Computed values

## dehydrated amorphous SiO2 with strained, exposed Si and a free OH density of 1.4 nm⁻², those unreacted O-H bonds that were held in place (1 per cell) around the step O-H* + HfCl4 → O-HfCl3* + HCl, 1.5 nm² cell
finite-field PBEsol results
remark: not checked against measurements; one small patch, and a learned potential made the glass; each bond is taken as a local mode
total infrared stretching intensity before the reaction step, polarised perpendicular to the surface: 0.0 km/mol